DFT results

chalcopyrite cadmium germanium diphosphide (I-42d) / DFT (PBEsol) / formation energy: -0.1 eV/atom; vs lab value: formation enthalpy -0.252 eV/atom
orthorhombic titanium(III) oxybromide (Pmmn), freestanding sheet, 1 layer / r2SCAN+rVV10 / work function: 4.8 eV
IrCuAl4 (I422), (100) surface, 12.2 Å film / DFT (PBE) / mean nearest-neighbor separation: 2.509 Å / film thickness measured between the outermost atomic centers: 10.88 Å / shortest interatomic distance: 2.449 Å
rhombohedral iron dichloride (R-3m), freestanding sheet, 4 layers / rev-vdW-DF2 / work function: 5.7 eV
argutite (germanium(IV) oxide), Cl dopant on an O site, 1 in 16 / AM05 / calculated widest DOS gap near the Fermi level EF: 0.749 eV / calculated HOMO-LUMO energy gap ΔEHL: 0.000 eV; vs lab value: undoped GeO2 (rutile, P42/mnm): band gap 4.68 eV
trigonal AuCuSn2(10-10) slab (P-3m1), 14.7 Å film / DFT (PBE) (remark: doubtful: it includes the strain energy of another functional's geometry) / E_surf: 0.6 J/m2
rhombohedral Na3LiNb4O12 (R3) / rSCAN / calculated band gap: 3.3 eV
orthorhombic SnSi2Ge3(010) slab (Imm2), 6.1 Å film, hydrogen-capped / DFT (PBE) / E_vac − E_CBM: 3.3 eV
rhombohedral RuRh (R-3m), neutral Rh monovacancy, 32-atom cell / DFT (PBE) / mean outward NN displacement Δr around the defect: -0.024 Å / maximum change in position of a host atom: 0.030 Å
monoclinic AlBNAs(010) slab (Cm), 6.6 Å film / DFT (LDA) (remark: doubtful: it includes the strain energy of another functional's geometry) / E_surf: 1.1 J/m2
monoclinic Ti2TaPd3Si2Ge (Pm) / DFT (PBE) / calculated band gap: 0.0 eV
triclinic BaFe2P2O8(100) slab (P-1), 8.1 Å film / vdW-DF-C09 / net magnetization: 0.6 μB/atom
Ag3Au, (111)-oriented film, about 9 Å thick / DFT (PBEsol) / work function: 4.7 eV
tetragonal SrLaCuBO5 (P4bm) / DFT (PBEsol) / mean atomic volume: 12 Å³ per atom
tetragonal ordered BaTe0.5S0.5 (P4/mmm) / GW (G0W0@PBE) / calculated band gap: 2.6 eV
GaVC2 (P63mc), (11-20) surface, 6.6 Å film / revPBE / E_vac − E_VBM: 3.9 eV
TiTaSi4 (F222), neutral Ti-on-Ta antisite, 36-atom cell, from the pure elements / DFT (PBEsol) / ΔEf: -0.4 eV
Zn2Al3, (010)-oriented film, about 14 Å thick ({110} on the underlying cubic axes), with In for the outermost Al / DFT (PBEsol) / mean nearest-neighbor separation: 2.755 Å / vertical distance between the top and bottom atoms: 13.42 Å / minimum distance d_min from a substitution site to any atom in the rest of the slab: 3.019 Å
chalcopyrite AgInSe2 (I-42d), Pb substituting for In, 1 in 8 / DFT (PBE) / unit cell dimension a: 6.217 Å / c-axis length: 12.06 Å / average distance from the dopant site to its 4 nearest neighbors: 2.816 Å / change in average atomic volume: 1.317 %
hexagonal ordered Sn0.5Ge0.5(10-10) slab (P63/mmc), 10.7 Å film / DFT (r2SCAN) (remark: doubtful) / mean density of states in a window of roughly ±0.2 eV centred on EF: 0.549 states/eV per atom
cubic HfCoSi(110) slab (F-43m), 4.0 Å film / DFT (PBEsol) / E_surf: 2.0 J/m2
rhombohedral YScAl2N4 (R-3m), neutral Sc monovacancy, 32-atom cell, from the pure elements / DFT (PBEsol) / ΔEf: 9.4 eV
monoclinic Cs3KAg2Bi2 (Pm) / SevenNet-0 (machine-learned potential) (remark: doubtful: it relaxed to a cell whose proportions differ from the given one's by over 8%) / bulk modulus K: 11 GPa
trigonal In2AlSb2As(11-20) slab (P3m1), 8.9 Å film / HSE03 / E_vac − E_CBM: 3.8 eV